DFT results

Q: What does r²SCAN give for wurtzite ZnO doped with 16.7% Mg on the cation sites ((0001) film, +3% epitaxial strain, one Zn<sub>40</sub>Mg<sub>8</sub>O<sub>48</sub> SQS supercell) (remark: not checked against measurements)?
A: The lattice constant a is 3.338 Å and the c-axis length is 5.015 Å.

Task: estimate the r²SCAN result for NiAs-type RhBi (remark: the lattice has imaginary phonons at 295 K in one or more functionals).
Answer: a 4.130 Å and unit cell dimension c 5.692 Å
Measurements on it find a = 4.075, c = 5.669 Å (NiAs type).

Task: estimate the LDA result for zb-GaN:Ca,Si with Ca on 12.5% and Si on 12.5% of cation sites (σ = 0, single SQS configuration, Ga<sub>36</sub>Ca<sub>6</sub>Si<sub>6</sub>N<sub>48</sub>) (remark: not checked against measurements).
Answer: lattice constant a 4.499 Å

Q: What does r²SCAN give for wurtzite Al<sub>0.75</sub>Sc<sub>0.25</sub>N doped with 8.33% Ga on the cation sites ((0001) film, +1% epitaxial strain, one Al<sub>32</sub>Sc<sub>12</sub>Ga<sub>4</sub>N<sub>48</sub> SQS supercell) (remark: not checked against measurements)?
A: The lattice constant a is 3.259 Å and the c-axis length is 4.988 Å.